## β-Si3N4(0001) with 6.0 NH2 and 6.0 NH per nm², band of the symmetric N-H stretch of weakly hydrogen-bonded NH2 bonded to Hf and Si (2 modes per cell) at the reacting site after the step N-HfCl3* + N2H4 → N-HfCl2(NHNH2)* + HCl (earlier: HfCl4 binds at N-H and loses Cl as HCl), 1.5 nm² cell
r²SCAN+rVV10 results
remark: the product may have lower forms
mean bond length ⟨r⟩ of the stretching bonds: 1.017 Å
Cartesian force constant of the bonded pair projected onto the bond axis: 39.6 eV/Å²
r(H···Cl/N) hydrogen bond: 2.31 Å

## SiO2(101) (α-cristobalite, 4.9 single silanols/nm²), band of the Si-O stretch of OH bonded to Ru and Si (mixed with the bend of CH bonded to two C and Ru; one mode per cell) at the reacting site before the step O-Ru(C5H5)* + H2O + H2O → O-Ru(OH)* + CpH + H2O (earlier: RuCp2 binds at O-H and loses Cp as CpH), 1.6 nm² supercell
r²SCAN+rVV10 results
mean bond length ⟨r⟩ of the stretching bonds: 1.660 Å
Cartesian force constant of the bonded pair projected onto the bond axis: 21.0 eV/Å²
relative weight of the specified vibration in the band: 45 %

## otherwise H-saturated Si(110) surface, band of the antisymmetric B-H stretch of BH2 bonded to Ge (one mode per cell) at the reacting site after the step BH3(g) → BH2* + H* (at two bonded surface atoms (bare Ge and bare Ge)), 1.3 nm² supercell
r²SCAN+rVV10 results
remark: the product may have lower forms
mean bond length ⟨r⟩ of the stretching bonds: 1.190 Å
Cartesian force constant of the bonded pair projected onto the bond axis: 22.7 eV/Å²

## clean Ru(0001), band of the Ru-C stretch of C bonded to O and Ru (one mode per cell) at the reacting site before the step W(CO)5* → W(CO)4* + CO* (earlier: W(CO)6 dissociates at its bond to CO), 1.0 nm² supercell
DFT-PBEsol results
mean bond length ⟨r⟩ of the stretching bonds: 1.880 Å

## amorphous InGaZnO4 surface with 6.9 OH groups per nm², band of the O-H stretch of OH bonded to Ga (one mode per cell) at the reacting site after the step O-H* + AlMe3 → O-AlMe2* + CH4, 1.2 nm² supercell
r²SCAN+rVV10 results
remark: one small patch, and a learned potential made the glass; the product may have lower forms
mean bond length ⟨r⟩ of the stretching bonds: 0.962 Å
Cartesian force constant of the bonded pair projected onto the bond axis: 49.9 eV/Å²